Computed values

Within DFT-PBEsol, ordered Hf0.5Zr0.5Si0.25Ge0.75O4 in P-4m2, tetragonal is found to have a mixing energy relative to HfZrSi2O8 and HfZrGe2O8 in the I-4m2 structure of 4.376 meV atom⁻¹.